Calculated properties

With MACE-MPA-0 (machine-learned potential), we obtain for orthorhombic C4RuSc3 (Immm, orthorhombic) a formation energy of -0.55 eV/atom.
Calculations on a sheet of rhombohedral Bi2GeTe4 (R-3m, rhombohedral) (1-layer slab) with rev-vdW-DF2 yield a formation energy of -0.14 eV/atom.
Calculations on orthorhombic B2MnV (Amm2, orthorhombic) with PBEsol yield a formation energy of -0.69 eV/atom.
With PBEsol, we obtain for rhombohedral As3Ga2In3P2 (R3m, rhombohedral) a formation energy of -0.23 eV/atom.
Calculations on monoclinic MnPS3 (manganese thiophosphate) (C2/m, monoclinic) with MACE-MPA-0 (machine-learned potential) (remark: not the ground state; doubtful: it includes the strain energy of another functional's geometry) yield a formation energy of -0.40 eV/atom.
With PET-MAD-S 1.6 (machine-learned potential), we obtain for wurtzite Si0.5Ge0.5 a formation energy of 0.03 eV/atom.
With MACE-MPA-0 (machine-learned potential), we obtain for ZrFe6Si5Ge (P-6m2) (remark: not the ground state) a formation energy of -0.44 eV/atom.
With r²SCAN+rVV10, we obtain for monoclinic BiSbSeTe2 (C2/m, monoclinic) (remark: doubtful: it includes the strain energy of another functional's geometry) a formation energy of -0.26 eV/atom.
Calculations on monoclinic C2HfN4RuTi4 (C2, monoclinic) with r2SCAN yield a formation energy of -1.29 eV/atom.
With PBE, we obtain for α-cristobalite silicon(IV) oxide (P4_12_12, tetragonal) a formation energy of -2.70 eV/atom. Experimentally, SiO2 (P41212) has a formation enthalpy of -906.9 kJ/mol (α-cristobalite, 298 K).
With AM05, we obtain for GaAl2P3 (P3m1) (remark: doubtful: it includes the strain energy of another functional's geometry) a formation energy of -0.49 eV/atom.
With PBE+D3, we obtain for monoclinic AlGaLu2O6 (C2/m, monoclinic) a formation energy of -2.93 eV/atom.
Calculations on Hg2In3GaSe8 (C2) with r2SCAN yield a formation energy of -0.59 eV/atom.
With PBEsol, we obtain for monoclinic As5In6P (Pm, monoclinic) a formation energy of -0.19 eV/atom.
With PET-MAD-S 1.6 (machine-learned potential), we obtain for trigonal Cd2HgS2Te (P3m1, trigonal) a formation energy of -0.51 eV/atom.
With PET-MAD-S 1.6 (machine-learned potential), we obtain for orthorhombic ordered SnS1.5Te0.5 (Imm2, orthorhombic) a formation energy of -0.39 eV/atom.